TiLi2Al in Fm-3m by RPBE (remark: without LO-TO splitting) → highest zone-center phonon frequency 466 cm⁻¹
AlCd2InO5 in P63/mmc by DFT (r2SCAN) → volume 13.7 Å³ per atom
SiC in R3m by MACE-MPA-0 (machine-learned potential) → lowest optical phonon at the zone centre (negative if imaginary) 116.8 cm⁻¹
cubic CsSnI3 in Pm-3m, (111) in-plane biaxial strain of -2.4% by B3PW91 → calculated band gap 1.02 eV